Task: estimate the transition-state theory on r2SCAN+rVV10 result for the reaction Hf(NMe2)4 → Hf(NMe2)3* + NMe2* (Hf(NMe2)4 = tetrakis(dimethylamido)hafnium) at a full inhibitor layer of 1-hexyne (bound by BuCCH → C6H9* + ½ H2; 5.4 per nm²), less one molecule per cell, on bare W(110) (1.48 nm² cell, gas at 10 Pa) (remark: not checked against measurements; from a constrained structure, not a true saddle; the final products' energy is unknown; with estimated vibrations).
Answer: log10 of the net rate per site in s⁻¹, ignoring competing reactions (150 °C) -52.4, log10 of the net rate per site in s⁻¹, ignoring competing reactions (250 °C) -43.8 and log10 of the net rate per site in s⁻¹, ignoring competing reactions (350 °C) -37.8

Q: What does transition-state theory on rev-vdW-DF2//r2SCAN+rVV10 give for the reaction pyridine → C5H4N* + H* (by C-H scission) on disordered RuO2 adlayer on Ru(0001) with surface OH coverage of 3.8 per nm² (model of native RuOx on Ru) (in-plane cell area 1.57 nm², pressure of the gas 10 Pa) (remark: this method missed its lab check on sticking probabilities; includes a rearrangement of the surface; its electronic state is in doubt; one patch of a glass that a learned potential made; the product can fall back, so it assumes a further step that takes 1 s; with estimated vibrations)?
A: The log10 of the net rate per site in s⁻¹, ignoring competing reactions (150 °C) is -13.4, the log10 of the net rate per site in s⁻¹, ignoring competing reactions (250 °C) is -12.1, the log10 of the net rate per site in s⁻¹, ignoring competing reactions (350 °C) is -12.3 and the log10 of the net rate per site in s⁻¹, ignoring competing reactions (450 °C) is -12.5.

Q: What does transition-state theory on rev-vdW-DF2//r2SCAN+rVV10 give for the reaction O-[C3H9Si]* + Mo(NMe2)4 → O-Mo(NMe2)3* + [C3H9Si]NMe2 (Mo(NMe2)4 = tetrakis(dimethylamido)molybdenum) at a full inhibitor layer of (dimethylamino)trimethylsilane (bound by SiMe3(NMe2) + H* → SiC3H9* + C2H7N; 2.7 per nm²) on amorphous Al2O3 with 7.2 OH per nm² (1.11 nm² cell, gas at 10 Pa) (remark: not checked against measurements; one patch of a glass that a learned potential made; the slab has a lower form; with estimated vibrations)?
A: The log10 of the net rate per site in s⁻¹, ignoring competing reactions (150 °C) is -27.9, the log10 of the net rate per site in s⁻¹, ignoring competing reactions (250 °C) is -23.6 and the log10 of the net rate per site in s⁻¹, ignoring competing reactions (350 °C) is -20.6.

Q: What does transition-state theory on optB88-vdW//r2SCAN+rVV10 give for the reaction Ru(EtCp)2 → C14H17Ru* + H* (by C-H scission, on the surface's metal atoms; Ru(EtCp)2 = bis(ethylcyclopentadienyl)ruthenium) at a full inhibitor layer of butanethiol (bound by BuSH → C4H9S* + ½ H2; 5.6 per nm²) on bare TiN(100) (1.78 nm² cell, gas at 10 Pa) (remark: not checked against measurements; from a constrained structure, not a true saddle; its electronic state is in doubt; the final products' energy is unknown; the inhibitors move aside, over an unknown barrier; the reference layer relaxed to a lower form; with estimated vibrations)?
A: The log10 of the net rate per site in s⁻¹, ignoring competing reactions (150 °C) is -41.9, the log10 of the net rate per site in s⁻¹, ignoring competing reactions (250 °C) is -34.1 and the log10 of the net rate per site in s⁻¹, ignoring competing reactions (350 °C) is -28.8.

Task: estimate the transition-state theory on r2SCAN+rVV10 result for the reaction O-H* + BuCHCH2 → O-(BuCHCH2·H)* (BuCHCH2 = 1-hexene) on amorphous SiO2 surface with an OH density of 4.1 nm⁻² (in-plane cell area 1.45 nm², pressure of the gas 10 Pa) (remark: this method missed its lab check on sticking probabilities; a higher saddle may lie on the way; an unconfirmed saddle; an upper limit; from a constrained structure, not a true saddle; one patch of a glass that a learned potential made; the product can fall back, so it assumes a further step that takes 1 s; the slab has a lower form).
Answer: log10 of the net rate per site in s⁻¹, ignoring competing reactions (150 °C) -9.3, log10 of the net rate per site in s⁻¹, ignoring competing reactions (250 °C) -7.6, log10 of the net rate per site in s⁻¹, ignoring competing reactions (350 °C) -6.6 and log10 of the net rate per site in s⁻¹, ignoring competing reactions (450 °C) -7.1

Task: estimate the transition-state theory on r2SCAN+rVV10 result for the reaction O-H* + MoCl5 → O-MoCl4* + HCl at a full inhibitor layer of (dimethylamino)trimethylsilane (bound by SiMe3(NMe2) + H* → SiC3H9* + C2H7N; 2.5 per nm²) on amorphous HfO2 surface with an OH density of 6.7 nm⁻² (in-plane cell area 1.19 nm², pressure of the gas 10 Pa) (remark: not checked against measurements; a product has no bond to the surface, and might desorb; a surface atom is drawn up, over an unknown barrier; from a constrained structure, not a true saddle; one patch of a glass that a learned potential made; the separated products may be too high; with estimated vibrations).
Answer: log10 of the net rate per site in s⁻¹, ignoring competing reactions (250 °C) -1.3, log10 of the net rate per site in s⁻¹, ignoring competing reactions (400 °C) -1.5 and log10 of the net rate per site in s⁻¹, ignoring competing reactions (550 °C) -1.6

Q: What does transition-state theory on r2SCAN+rVV10 give for the reaction O-H* + Ru(tmm)(CO)3 → O-Ru(CO)3(tmm·H)* (Ru(tmm)(CO)3 = tricarbonyl(trimethylenemethane)ruthenium) at a full inhibitor layer of bis(dimethylamino)dimethylsilane (bound by SiMe2(NMe2)2 + H* → SiC4H12N* + C2H7N; 2.0 per nm²), less one molecule per cell, on amorphous TiO2 surface with an OH density of 4.1 nm⁻² (in-plane cell area 1.46 nm², pressure of the gas 10 Pa) (remark: not checked against measurements; one patch of a glass that a learned potential made; the product can fall back, so it assumes a further step that takes 1 s; with estimated vibrations)?
A: The log10 of the net rate per site in s⁻¹, ignoring competing reactions (150 °C) is -6.6, the log10 of the net rate per site in s⁻¹, ignoring competing reactions (250 °C) is -7.7 and the log10 of the net rate per site in s⁻¹, ignoring competing reactions (350 °C) is -8.7.

Task: estimate the transition-state theory on optB88-vdW//r2SCAN+rVV10 result for the reaction HfI4 → HfI3* + I* at a full inhibitor layer of trimethoxy(propyl)silane (bound by Si(nPr)(OMe)3 → SiC6H15O3* + ½ H2; 1.9 per nm²) on bare Ru(0001) (1.57 nm² cell, gas at 10 Pa) (remark: not checked against measurements; from a constrained structure, not a true saddle; other bonds change too; the inhibitors move aside, over an unknown barrier; the top may be a constrained point on the way into the layer; with estimated vibrations).
Answer: log10 of the net rate per site in s⁻¹, ignoring competing reactions (150 °C) 4.0, log10 of the net rate per site in s⁻¹, ignoring competing reactions (250 °C) 3.8 and log10 of the net rate per site in s⁻¹, ignoring competing reactions (350 °C) 3.3

Task: estimate the transition-state theory on rev-vdW-DF2//r2SCAN+rVV10 result for the reaction N-H* + Hf(NMe2)4 → N-Hf(NMe2)3* + HNMe2 (Hf(NMe2)4 = tetrakis(dimethylamido)hafnium) at a full inhibitor layer of butyltrihydroxysilane (bound by Si(nBu)(OH)3 + NH2* → SiC4H11O3* + NH3; 3.4 per nm²), less one molecule per cell, on a-Si3N4 with an areal density of 4.3 per nm² for NH2 and 4.3 per nm² for NH (in-plane cell area 1.16 nm², pressure of the gas 10 Pa) (remark: not checked against measurements; an unconfirmed saddle; its edge-sharing tetrahedra may be unusually reactive; one patch of a glass that a learned potential made; the reference layer relaxed to a lower form; the separated products may be too high; the slab has a lower form; with estimated vibrations).
Answer: log10 of the net rate per site in s⁻¹, ignoring competing reactions (150 °C) -12.8, log10 of the net rate per site in s⁻¹, ignoring competing reactions (250 °C) -11.6 and log10 of the net rate per site in s⁻¹, ignoring competing reactions (350 °C) -10.8

Q: What does transition-state theory on optB88-vdW//r2SCAN+rVV10 give for the reaction toluidine → C7H8N* + H* (by C-H scission; toluidine = p-toluidine) on Cu(111) (clean surface) (in-plane cell area 0.88 nm², pressure of the gas 10 Pa) (remark: r2SCAN+rVV10 missed its lab check on sticking probabilities; assumes that the H is carried off)?
A: The log10 of the net rate per site in s⁻¹, ignoring competing reactions (150 °C) is -5.1, the log10 of the net rate per site in s⁻¹, ignoring competing reactions (250 °C) is -4.3, the log10 of the net rate per site in s⁻¹, ignoring competing reactions (350 °C) is -3.7 and the log10 of the net rate per site in s⁻¹, ignoring competing reactions (450 °C) is -3.3.

Q: What does transition-state theory on rev-vdW-DF2//r2SCAN+rVV10 give for the reaction MoCl5 → MoCl4* + Cl* at a full inhibitor layer of tris(dimethylamino)(methyl)silane (bound by SiMe(NMe2)3 → SiC5H15N2* + C2H6N*; 1.3 per nm²), less one molecule per cell, on Mo(110) (clean surface) (in-plane cell area 1.54 nm², pressure of the gas 10 Pa) (remark: not checked against measurements; an upper limit; its electronic state is in doubt; other bonds change too; with estimated vibrations)?
A: The log10 of the net rate per site in s⁻¹, ignoring competing reactions (250 °C) is 4.1, the log10 of the net rate per site in s⁻¹, ignoring competing reactions (400 °C) is 4.1 and the log10 of the net rate per site in s⁻¹, ignoring competing reactions (550 °C) is 4.0.